First-principles data

At the DFT-HSE06 level, CsSr3Mg7Al9N16 in No. 1 shows a calculated band gap of 3.66 eV.
According to r2SCAN+rVV10, K12Hg2BiTe5 in No. 166 has a calculated band gap of 1.02 eV.
According to DFT-HSE06, GdBiV5O14(PO4) in P1 has a calculated band gap of 3.98 eV.
At the r2SCANh level, Bi8AuSc7(BO3)16 in No. 2 shows a calculated band gap of 2.84 eV.
According to DFT-r2SCAN, Pt4Ge in Cmmm has a calculated band gap of 0.00 eV.
According to DD-r2SCANH with spin-orbit coupling, ZnGa2SnN4 in No. 31 has a calculated band gap of 2.39 eV.
According to DFT-HSE06, InGa2AlAs4 in No. 31 has a calculated band gap of 1.42 eV.
At the DFT-r2SCAN level, LiZr3Pd2N in P4/mmm shows a calculated band gap of 0.00 eV.
At the DFT-HSE06 level, Al2AsP in Pna21 shows a calculated band gap of 2.52 eV.
At the evGW0 level, AsSeCl in No. 14 shows a calculated band gap of 3.08 eV.
According to DFT-HSE06, Sr4AcAsSe4 in No. 87 has a calculated band gap of 1.52 eV.
According to DFT-HSE06, (NH4)6Rb3TlMg9RuF30 in No. 1 has a calculated band gap of 4.20 eV.
According to DFT-HSE06, In2SbS2 in No. 164 has a calculated band gap of 0.13 eV.
According to DFT-HSE06, HfW4Te8 in No. 216 has a calculated band gap of 1.45 eV.
According to DFT-HSE06, Pd11Ge2Te2 in No. 227 has a calculated band gap of 0.00 eV.
At the DFT-r2SCAN level, Ba5Sc2Hf2O11F2 in No. 139 shows a calculated band gap of 4.17 eV.
At the DFT-r2SCAN level, V3Pd22In7 in No. 65 shows a calculated band gap of 0.00 eV.
According to DFT-r2SCAN, TiO(CO3) in No. 19 has a calculated band gap of 3.08 eV.
According to DFT-HSE06, Na5WSbSe8 in No. 5 has a calculated band gap of 1.96 eV.
At the DFT-HSE06 level, Sr4Zr2GeSiO12 in R-3 shows a calculated band gap of 5.66 eV.
At the DD-r2SCANH with spin-orbit coupling level, Li2Te in No. 62 shows a calculated band gap of 3.57 eV.
At the r2SCAN0 level, Al16Hf7PO39N in No. 1 shows a calculated band gap of 6.77 eV.
At the r2SCAN+U level, Bi2NiO6 in No. 136 shows a calculated band gap of 0.11 eV.
At the DFT-HSE06 level, KNbTe2 in P63/mmc shows a calculated band gap of 1.07 eV.
At the DFT-HSE06 level, RbCu9HgMnSb4S13 in No. 1 shows a calculated band gap of 1.89 eV.
At the G0W0 with spin-orbit coupling level, CsLiO in No. 62 shows a calculated band gap of 4.41 eV.
At the DFT-HSE06 level, Zn26SnTe27 in No. 156 shows a calculated band gap of 1.28 eV.
According to DFT-r2SCAN, AuI in P3221 has a calculated band gap of 2.83 eV.
At the DFT-HSE06 level, LiSrCaMg2ScN4 in No. 11 shows a calculated band gap of 2.26 eV.
According to DFT-HSE06, LuNpO4 in I41/amd has a calculated band gap of 2.65 eV.
According to DFT-r2SCAN, SmCoAl in No. 62 (remark: 4f levels left out) has a calculated band gap of 0.00 eV.
At the DFT-HSE06 level, MgAl2Te4 in No. 39 shows a calculated band gap of 2.38 eV.